[r2SCAN ΔSCF on r2SCAN+rVV10 geometries] clean Rh(111) surface, surface Rh atom (bonded to H and 9 Rh, and to C of the adsorbate; 0.1 Å above the adsorbate-free surface's top heavy atom) beside the adsorbed product of the step NMe2* → MeN=CH2* + H* (earlier: NMe2 is adsorbed alone), θ = 1.01 nm⁻² (remark: its lab check passed, but had no case like this; the product may have lower forms): Rh 3d5/2 BE (vs. EF, one-point calibration to experiment) = 307.22 eV, Rh 3d5/2 chemical shift referenced to the substrate's own Rh 3d5/2 line = 0.00 eV, Rh 3d5/2 CLS in the initial-state approximation, relative to the substrate peak = -0.31 eV, relaxation contribution to the Rh 3d5/2 chemical shift with respect to the substrate peak = 0.31 eV